Simulation summary

free-standing (101) slab of tetragonal (P42/nmc) HfO2 with 5 cation layers, Miller indices referred to a 3.6 × 3.6 × 5.2 Å cell, 1 HF adsorbed per 45 Å² surface cell on each side
functional: r²SCAN on r²SCAN+rVV10 geometries
remark: not checked against measurements; the bare film is only metastable
energy change from the bare film (per HF taken up, negative if favorable): -2.397 eV